Relaxed structures from a DFT study of the gas-phase abstraction WOCl4 + GeH3 → WOCl3 + GeH3Cl

They can include metastable forms and fragments. Learned potentials proposed many of the starting structures.

The products' complex (4 Cl, 1 Ge, 3 H, 1 O and 1 W atoms, doublet), relaxed in ωB97X-D3(BJ):
10
pbc="F F F"
W 1.234 -0.999 -0.449
Cl -0.96 -1.701 -0.656
Cl 2.8 -1.476 1.159
Cl 1.958 -2.703 -1.783
Cl 0.29 0.469 1.452
O 1.578 0.341 -1.385
Ge -1.506 1.382 0.516
H -1.178 1.466 -0.966
H -2.671 0.48 0.893
H -1.545 2.74 1.218

The reactants' complex (4 Cl, 1 Ge, 3 H, 1 O and 1 W atoms, doublet), relaxed in ωB97X-D3(BJ):
10
pbc="F F F"
W -0.065 -0.322 1.334
Cl 2.084 -0.966 0.879
Cl -2.167 0.474 0.872
Cl 0.675 1.853 1.274
Cl -0.746 -2.334 0.485
O -0.163 -0.583 2.981
Ge 0.081 0.397 -1.654
H 1.574 0.535 -1.974
H -0.684 1.716 -1.806
H -0.589 -0.77 -2.391
